Simulation summary

Within RPBE//r2SCAN+rVV10, the reaction O-H* + WF6 → O-WF5* + HF (first ligand exchange) on AlN(10-10) with OH on every surface Al and H on every surface N, one per atom (0.93 nm² cell) (remark: not checked against measurements) is found to have a reaction energy from separated reactants to separated products of 0.19 eV, a reaction energy excluding product desorption (separated reactants to adsorbed products) of -0.02 eV and a desorption energy E_des (gaseous product) of 0.21 eV.

aqueous [Fe(C2H3O2)3(H2O)3] (octahedral, sextet, ligand bound by 3 carboxyl O; ligand, in any protonation state: acetate) was studied in B3LYP-D4/C-PCM with no outer waters, where its bond distance d(O–H) for the H with the most positive atomic charge equals 0.972 angstrom, its ZPVE equals 596.0 kJ mol⁻¹ and its CN_Fe equals 6.

the reaction Sc(N(CH3)2)3* → Sc(CH3NCH2)(N(CH3)2)2* + H* on Al/Sc-terminated Al3Sc(111) precovered with 3.4 N(CH3)2 per nm² (2.03 nm² cell) was studied in harmonic transition-state theory on r2SCAN+rVV10//rev-vdW-DF2 (remark: the same calculation in rev-vdW-DF2 missed its lab check on clean surfaces' barriers; the surface itself rearranges; the layer rearranges into a higher form than its reference, and a lower one may exist; may be too fast, as any rise to the separated fragments isn't counted), where its log10 of the reactive sticking probability at 300 °C, assuming no blocking by the layer equals -2.4.

Within HSE06 on r2SCAN geometries, an O atom (bonded to 2 In and 1 Ga at 1.86 to 2.18 Å) in amorphous In-Ga-Zn oxide (In:Ga:Zn = 3:2:1) (defect-free, quenched sample 5) (remark: such values missed their lab check; a learned potential made the glass) is found to have a ¹⁷O quadrupole coupling C_Q (eQV_zz/h) of 3.03 MHz.